DFT results

ωB97X-D3(BJ) run on transition state for the protolysis reaction MoCl4 + CH3CH(CH3)OH → Mo(CH3CH(CH3)O)Cl3 + HCl in the gas phase, triplet path finished: bond-forming H···Cl distance = 1.46 Å, H–Cl Mayer bond order (forming bond) = 0.63
HSE06 run on N_O defect in melt-quenched amorphous InGaZnO4 (quench rate: 270 K/ps), at an O site originally bonded to Ga at 1.82 Å, In at 2.14 Å, In at 2.32 Å, Fermi level at the conduction band minimum, against ½N2 and ½O2 (remark: a learned potential made the glass; not checked against measurements, and a related check on crystals missed; a single hole may be bound too weakly; one site in one model) finished: formation energy of the defect in the 0 charge state = 4.56 eV
PBE0-D3(BJ) run on gaseous Y(SH)3 finished: Y-L bond length (L bound through S) = 2.544 Å, intrinsic atomic orbital partial charge on the central yttrium = 1.18 e, Bader charge of the central Y atom = 2.02 e
HSE06 run on extra O atom at an interstitial site near the amorphous HfO2/amorphous In3GaZn2O8 interface, 5.8 Å into the amorphous In3GaZn2O8 from interface 2, bonded to 1 O at charge +2, bonded to 1 Ga + 2 In + 1 Zn at charge -2 (remark: one site in one model; includes a wider rearrangement of the stack; the defect moves or rebonds away from this site; not converged with the cell's size; this method missed its lab check; includes rebonding) finished: total mass-weighted displacement, +2/0 = 25.5 amu^½ Å